DFT results

- C14H15FO3S (P-1): r2SCAN+rVV10 average atomic basin volume of carbon from Bader analysis 9.2 Å3, average atomic basin volume of hydrogen from Bader analysis 6.6 Å3, average atomic basin volume of oxygen from Bader analysis 16.4 Å3, average atomic basin volume of sulfur from Bader analysis 26.2 Å3, average atomic basin volume of fluorine from Bader analysis 16.4 Å3
- Na3Y2UTe6 (C2/m): r2SCAN+rVV10 electron effective mass 0.49 m0
- CaCu2P2 (P4/nmm): r²SCAN mean Bader charge on calcium atoms 1.43 e, mean Bader charge on copper atoms 0.13 e, mean Bader charge on phosphorus atoms -0.85 e
- CsYbI3 (Pnma): r2SCAN+rVV10 elastic shear modulus 8.5 GPa, E-modulus 22.1 GPa, Poisson ratio (ν) 0.30, ρ_calc 5.17 g/cm^3, bulk modulus −V(∂P/∂V) 18.4 GPa, universal anisotropy 0.76
- NiRh3Pt4 (I4/mmm): r²SCAN ρλ along the worst axis 6.78 ×10⁻¹⁶ Ω m², charge-current spin polarization P_j -20 %
- CaAg2Au4Al (R-3m): r²SCAN N(E_F) with SOC 0.23 per eV per atom
- SrPtAs (P-6m2): r²SCAN ρλ along the worst axis 43.3 ×10⁻¹⁶ Ω m²
- chalcopyrite CaGeN2: r2SCAN shifted to the HSE06 gap static refractive index n(0) 2.22, electronic dielectric constant 4.91, n(589 nm) 2.28, long-wavelength Δn 0.082, birefringence value (Δn) at λ = 589 nm 0.080, reciprocal dispersive power 26